rev-vdW-DF2 run on solid Ti(C5Me5)(C7H15N2)(Me)2 (C7H15N2 has SMILES CCN=C[N-]C(C)(C)C), disordered molecular solid treated as ordered, P21/c symmetry, primitive cell of 4 formula units, packing assumed from the corresponding zirconium compound finished: ⟨Ti–N⟩ = 2.185 Å, ⟨Ti–C⟩ = 2.324 Å, shortest intermolecular H···H distance = 2.11 Å, shortest intermolecular C···H distance = 2.89 Å, shortest intermolecular C···C distance = 3.50 Å
r²SCAN run on hexagonal LaMg2Cu9 (No. 194), r²SCAN geometry finished: resistivity–mean free path product for transport along a, constant-λ approximation = 21.9 ×10⁻¹⁶ Ω m², ρλ along the c axis at constant λ = 11.3 ×10⁻¹⁶ Ω m², ρ×λ figure of merit (constant mean free path, from the isotropic average of the conductivity tensor) = 16.7 ×10⁻¹⁶ Ω m²
transition-state theory on optB88-vdW//r²SCAN+rVV10 run on clean (110) surface of tungsten, HfCl4 adsorbed on a full inhibitor layer of tris(dimethylamino)(methyl)silane (bound by SiMe(NMe2)3 → SiC5H15N2* + C2H6N*; 1.3 per nm²), 1.48 nm² surface unit cell (remark: not checked against measurements; with estimated vibrations) finished: Arrhenius Ea for molecular desorption at 250 °C = 0.46 eV, common logarithm of k_des in s⁻¹ for the molecularly adsorbed species leaving intact at 150 °C = 10.9, common logarithm of k_des in s⁻¹ for the molecularly adsorbed species leaving intact at 250 °C = 12.0, common logarithm of k_des in s⁻¹ for the molecularly adsorbed species leaving intact at 350 °C = 12.7
r²SCAN-D4//PBE0-D3(BJ) run on gas-phase reaction AlMe3(py) → AlMe3 + pyridine, py: pyridine (remark: this method missed its lab check) finished: DH_298 (bond dissociation enthalpy) = 112.2 kJ mol⁻¹
rev-vdW-DF2 run on CH3N(C)CH2CH2N(CH2)CH3 on Al/Co-terminated CoAl(110) finished: q_Bader(ads) = -1.15 e, Δφ on adsorption at 0.91 nm² per adsorbate = -1.71 eV, highest adsorbate normal-mode frequency (harmonic approximation) = 3032 1/cm
RPBE run on fcc-Cu(001)/N/fcc-Cu(001) with an interfacial N areal density of 7 nm⁻², bottom-to-top order, close-packed directions parallel (remark: the same calculation in r2SCAN missed its lab check; an idealized interface) finished: minimum work of separation = 1.07 J m⁻²
LAK on r²SCAN geometries run on amorphous In-Zn mixed oxide with a molar In-to-Zn ratio of 1:5, Zn atom (bonded to 4 O; 2.54 Å from the defect) at interstitial H (charge +1; as a hydroxyl; nearest metals Zn at 2.3 Å, Zn at 2.4 Å, Zn at 2.4 Å, Zn at 2.5 Å and Zn at 2.9 Å) (remark: such values missed their lab check; a learned potential made the glass; includes a lasting rearrangement of the glass) finished: electric quadrupole interaction constant C_Q(⁶⁷Zn) = 18.4 MHz
RPBE on rescaled r²SCAN geometries run on additional H atom in a-Ta4N5, one cell, deepest site, neighbors: Ta (2.01 Å), Ta (2.24 Å), Ta (2.31 Å), ZPE excluded (remark: not checked against measurements; a learned potential made the glass) finished: solution energy per atom at the most stable site relative to H2 gas = 0.02 eV
r²SCAN+rVV10 run on unsupported 6-cation-layer (010) slab cleaved from ferroelectric o-ZrO2 (Pca21), polar axis [001], H2O-covered surfaces (4 H2O/27 Å² each) (remark: not checked against measurements; some molecules are loosely bound and turn easily; sensitive to the arrangement of H) finished: absolute difference in E_vac between the top and bottom surfaces = 1.46 eV, ionization energy shift with respect to the bare film (referenced to the bulk band edge, average of both faces) = -0.64 eV
LAK on r²SCAN geometries run on amorphous In-Ga-Zn oxide (In:Ga:Zn = 1:3:6), O atom (bonded to 1 In, 1 Ga and 2 Zn; to 1 In, 1 Ga and 1 Zn without the defect; 3.00 Å from the defect) at an O vacancy holding one H (charge -1; as H on metal; the missing O was bonded to 2 In, 1 Ga and 1 Zn; nearest metals In at 2.0 Å, Zn at 2.0 Å, Ga at 2.5 Å, In at 2.6 Å and Zn at 3.1 Å) (remark: such values missed their lab check; a learned potential made the glass; the structure isn't a minimum in HSE06; metals trap two of the electrons, and in HSE06 such forms are almost never as stable as charge +1; includes a lasting rearrangement of the glass) finished: C_Q(¹⁷O) = 2.59 MHz
r²SCAN ΔSCF on HSE06 geometries run on Al2O3 on Si(001), mean line of the regular O atoms inside the amorphous Al2O3 in a stack (remark: one small model of the interface) finished: EB(O 1s) relative to the Si VBM, calibrated with one experimental line = 531.54 eV
HSE06-D3(BJ)//r²SCAN+rVV10 run on LaCl3(10-10) facet, reaction La(CH3)2* + Cl* + CH4(g) → La(CH3)3* + HCl(g) at a top La atom (originally bonded to 8 Cl), surface unit cell of 1.96 nm² (remark: not checked against measurements) finished: reaction energy of the ligand's uptake = 3.43 eV
rev-vdW-DF2 run on single N-for-Ir substitution 0.8 Å under the terminating Si plane of IrSi(011), N relaxes to an off-site position, axes chosen so that b < a < c (remark: this method missed its lab check on pure metals; run without spin, though it may be magnetic) finished: substitution energy of N for Ir (N referenced to gas-phase NH3 minus 3/2 H2, Ir to solid Ir) = 2.34 eV
r²SCAN run on amorphous indium gallium zinc oxide with an atomic ratio of In:Ga:Zn = 3:1:1, Zn atom (bonded to 4 O; 2.50 Å from the defect) at an O vacancy holding two H (charge 0; as two H on metals; the missing O was bonded to 3 In and 1 Ga; nearest metals Ga at 1.8 Å, In at 2.3 Å, In at 2.7 Å, In at 2.7 Å and In at 3.4 Å) (remark: not checked against measurements; a learned potential made the glass; with the core hole its sign may differ) finished: initial-state zinc 1s core-electron binding energy minus its mean value in the film without defects = 0.00 eV, initial-state Zn 1s core-level shift (CLS) from the same atom's binding energy in the pristine structure = -0.12 eV
harmonic transition-state theory on RPBE//rev-vdW-DF2 run on CH3NC(CH3)NCH* ⟶ CH3NC(CH3)N* + CH* dissociation on the mixed Ru/Si-terminated (110) facet of RuSi (CsCl type) finished: 200 °C forward rate constant, log10(k/s⁻¹) = 2.1, 300 °C forward rate constant, log10(k/s⁻¹) = 4.0, 400 °C forward rate constant, log10(k/s⁻¹) = 5.4, log10(k_rev/s⁻¹) at 300 °C, per site at unit coverages = 5.9
r²SCAN run on fcc Rh(111) with 14.0 O atoms per nm², deposited at random and annealed, mean of 2 samples, 100 Å² surface cell (remark: some of the deposited atoms didn't stay) finished: mean interatomic distance of bonded Rh–O pairs linking added atoms and substrate = 1.99 Å
transition-state theory on HSE06-D3(BJ)//r²SCAN+rVV10 run on hydroxylated anatase TiO2(001), OH_t density = 4.7 nm⁻² (t = terminal), reaction O-H* + HfCl4 → O-HfCl3* + HCl (first ligand exchange), surface cell area 1.28 nm² (remark: r2SCAN+rVV10 missed its lab check on barriers; a lower path may exist) finished: log10 of the surface reaction rate constant in s⁻¹, starting from the adsorbed state, at 100 °C = 4.5, log10 of the surface reaction rate constant in s⁻¹, starting from the adsorbed state, at 200 °C = 6.3, log10 of the surface reaction rate constant in s⁻¹, starting from the adsorbed state, at 300 °C = 7.4, log10 of the surface reaction rate constant in s⁻¹, starting from the adsorbed state, at 400 °C = 8.2
rev-vdW-DF2//r²SCAN+rVV10 run on a-SiO2, surface OH number density = 4.1 per nm², etch step (*O)2SiF2 + HF(g) + HF(g) → (*O)SiF3 + *OH + HF(g) (HF breaking the Si-O back bond, with a second HF as the proton's relay; once the site has reacted with 1 HF), 1.45 nm² cell, Si site starting with 1.57 and 1.58 Å bonds to F and 1.59 and 1.61 Å bonds to O (remark: r2SCAN+rVV10 missed its lab check on barriers; one patch of a glass that a learned potential made; one site of one small amorphous model; the surface is metastable, as it has a lower form) finished: forward activation barrier starting from the adsorbed reactant = 1.24 eV, ETS relative to the separated reactants = 0.03 eV, ETS − E_products(ads) = 1.17 eV
r²SCAN+rVV10//rev-vdW-DF2 run on the reaction BHF2* → BHF* + F* on Mo(110) (remark: not checked against measurements) finished: reaction energy with each species adsorbed separately = -0.30 eV
HSE run on h-boron nitride (No. 194), C_N, at the measured lattice, charge 0, spin 1/2, about D3h symmetry, nucleus: B with 2 N at 1.44 Å and 1 C at 1.51 Å, 1.51 Å from the atom with the most spin, mean of 3 alike finished: boron-11 quadrupole coupling constant (QCC) = 4.17 MHz, asymmetry parameter η = 0.24, Voronoi atomic spin population ρ = 0.040 electrons, net s-electron spin within the atom's projector augmented-wave sphere = -0.003 electrons, integrated p spin density inside the atomic PAW sphere = 0.007 electrons
PBE0-D3(BJ) on r²SCAN+rVV10 geometries run on amorphous-phase Al3O3N, reaction Al-O + H2O → Al-OH + H-O of one molecule with one Al-O bond, O bound to 3 Al is displaced from Al with 3 O and 1 N ligands, at a single representative 1.84 Å bond forming Al–O–Al angles of 112° and 141° (remark: the same calculation in r2SCAN+rVV10 missed its lab check on reaction energies; a learned potential made the glass; other bonds change too; the search is unsure in glasses with a metal; the molecule falls apart with no barrier) finished: reaction energy ΔE referenced to the isolated molecule and the bare glass, negative if favorable = 0.66 eV
transition-state theory with Eckart tunneling on ωB97M-V//ωB97X-D3(BJ) run on gas-phase ligand exchange Ru(C2H5)Cp(CO)2 + AlCl3 → Ru(C2H5)Cl(CO)2 + AlCpCl2 (remark: not checked against measurements; in ωB97M-V at 300 °C it's limited by the products' separation, so only an upper bound) finished: log₁₀ reaction probability per collision (100 °C, high-pressure limit) = -20.1, log₁₀ reaction probability per collision (200 °C, high-pressure limit) = -15.5, log₁₀ reaction probability per collision (300 °C, high-pressure limit) = -12.5, log₁₀ reaction probability per collision (400 °C, high-pressure limit) = -10.4
B3LYP-D4/C-PCM run on transition state in the aqueous cleavage of the Zn-O bond of Zn(OH)(H2O)2-OZn(OH)(H2O)2 (a cluster model of an oxide of In, Ga, Zn or Sn, such as IGZO or ITO) by OH⁻, 3 further explicit waters, etchant at 1 mol/L, hydrolysis; at this point: Zn-O forms and Zn-O breaks finished: Zn-O bond distance (bond to the leaving group) = 2.596 Å, magnitude of the imaginary vibrational frequency = 126 1/cm, interatomic distance r(Zn-O) for the developing bond = 2.159 Å, angle between the incoming and leaving groups at the reaction center = 63 degrees
ωB97M-V/SMD//B3LYP-D4 run on aqueous cleavage of the Si-O bond of SiH(OH)2-OSiH3 (a cluster model of hydrogen silsesquioxane) by acid hydrolysis with H3O⁺, extra explicit waters: 3, etchant: 1 M, mechanism: associative (remark: this method missed its lab check; probably too high, as the hydronium must stay beside the bond) finished: Gibbs free energy of activation ΔG‡ at 25 °C for the greatest climb from the reactants or any previously reached minimum = 84.0 kJ mol⁻¹, log10 of the per-bond transition state theory rate in s⁻¹ at 25 °C in 1 M etchant = -1.9, base-10 logarithm of the second-order rate constant per bond in L/(mol·s) from the Eyring equation at 25 °C and infinite dilution = -1.9
ωB97M(2)//ωB97M-V run on the gas-phase reaction InCl2(NEtMe) → InCl2(NHMe) + C2H4 (remark: not checked against measurements) finished: single-step barrier height in enthalpy at 298 K = 276.9 kJ mol⁻¹
PBEsol on r²SCAN+rVV10 geometries run on the 180° domain wall on (21-30) in wurtzite Al0.833B0.167N, an IDB* with a kink every 2½ cells, whose step moves those kinks, one random arrangement of 216 sites (remark: not checked against measurements; a lower form on the path isn't counted) finished: areal energy density of the domain wall = 311 mJ/m²
r²SCAN run on a-InGaZnO4 (cooling rate 3 K/ps), H atom (neighbours Ga at 1.64 Å (which has 3 O), Zn at 1.71 Å (3 O); nearest O at 2.75 and 2.76 Å) at an O vacancy holding two H (charge 0; as two H on metals; the missing O was bonded to 1 In, 1 Ga and 2 Zn; nearest metals Ga at 1.9 Å, Zn at 2.2 Å, In at 2.4 Å, Zn at 2.5 Å and Ga at 3.5 Å) (remark: such values missed their lab check, which had only other elements; a learned potential made the glass) finished: ²H quadrupolar coupling constant (C_Q) = 0.078 MHz, electric field gradient asymmetry parameter = 0.27
DD-RSH-CAM run on β-Ga2O3 (C2/m), B on O's site, on the 4i site with 3 Ga neighbours at a mean 1.91 Å (remark: this charge state isn't settled) finished: r_min(B–O), charge state q = +5 = 1.48 Å, displacement of B from the lattice site in charge state +5 = 3.42 Å, r_min(B–O), charge state q = +3 = 1.44 Å, displacement of B from the lattice site in charge state +3 = 1.82 Å, r_min(B–O), charge state q = +1 = 1.52 Å, displacement of B from the lattice site in charge state +1 = 1.75 Å
rev-vdW-DF2 run on the reaction CH3N* → CH3* + N* on Ru(10-15) (remark: this method missed its lab check) finished: reaction barrier measured from the adsorbed reactant = 1.36 eV
LAK ΔSCF on r²SCAN geometries run on TiN(001)/a-Al2O3/TiN(001) stack with 5.2 extra O atoms per nm², Al atom (bonded to 4 O at 1.72 to 1.92 Å; 2.7 Å from the defect's centre; 5.3 Å into the amorphous Al2O3 from the electrode's outer plane) at an O vacancy (3.8 Å into the amorphous Al2O3 from the electrode's outer plane) in a stack (remark: atoms' shifts narrowly missed their lab check; one small model of the interface; the stack has a lower, rebuilt form; the oxide's binding energies are probably too high) finished: Al 2p binding energy relative to the Fermi level, calibrated to one measured line = 75.26 eV
GGA-PBEsol run on NiAl (Pm-3m), in biaxial tension in (100), equal strains in the plane, free along its normal (remark: not checked against measurements; in r2SCAN an instability sets in before the peak) finished: ideal biaxial strength (first maximum of the true stress) = 29.7 GPa, biaxial engineering strain at peak stress = 24 %
r²SCAN-D4/SMD//B3LYP-D4 run on the aqueous cleavage of the Nb-N bond of NbO(OH)2-NHNbO(OH)2 (a cluster model of the oxidised surface of a nitride of Nb) by H3PO4, 3 further explicit waters, etchant at 1 mol/L, a path on which the metal first binds the new group (remark: this method missed its lab check; includes the metal's uptake of water; the metal may hold too few waters; forms with a further bridge, which can be much lower, were left out) finished: Gibbs free energy of the third intermediate (bond intact, new non-water ligand on the metal) relative to the separated reactants at 25 °C = -85.6 kJ mol⁻¹, ΔG‡ of TS4 (Nb–N bond scission) measured from the separated reactants at 25 °C = -71.5 kJ mol⁻¹, Gibbs free energy of the product complex relative to the separated reactants at 25 °C = -135.7 kJ mol⁻¹